Calculated properties

We ran mBEEF on Pt3Sc2Ca (No. 123) and found that its density of states within about 0.2 eV of the Fermi level is 0.535 states/eV per atom.
We ran rev-vdW-DF2 on SrScIr2Ga2 (P-3m1) and found that its density of states within about 0.2 eV of the Fermi level is 0.336 states/eV per atom.
We ran BLYP on Co3MoSi4 (No. 146) and found that its density of states within about 0.2 eV of the Fermi level is 0.759 states/eV per atom.
When RhIr3La2Ge4 (No. 115) (P = 20 GPa) is calculated with r2SCAN (remark: doubtful: the k-mesh, or the interpolation on it, may be too coarse), the density of states within about 0.2 eV of the Fermi level is 0.496 states/eV per atom.
When Al2NiSc (No. 63) (+2.4% uniaxial strain parallel to [100]) is calculated with LDA, the density of states within about 0.2 eV of the Fermi level is 0.475 states/eV per atom.
We ran HSE06 on Zn2Ni2SrBaGe4 (No. 21) (P = 8 GPa) and found that its density of states within about 0.2 eV of the Fermi level is 0.347 states/eV per atom.
When CrZr6Sb2 (No. 189) (-1.5% [1-100] uniaxial strain, lateral dimensions fixed) is calculated with LDA, the density of states within about 0.2 eV of the Fermi level is 0.908 states/eV per atom.
When V2Ta5 (No. 139) is calculated with r2SCAN, the density of states within about 0.2 eV of the Fermi level is 1.363 states/eV per atom.